DFT results

bare Co(0001), C atom (bonded to 3 H and C; 2.7 Å above the adsorbate-free surface's top heavy atom) of intact adsorbed AlEt3, coverage 1.19 per nm² by r2SCAN+rVV10 (remark: partly dissociated, with a bond stretched by over 18%; at best metastable, as a reacted form is lower) => smallest bond length d(C–H) 1.09 Å, largest bond length d(C–H) 1.11 Å, bond length d(C-C) 1.53 Å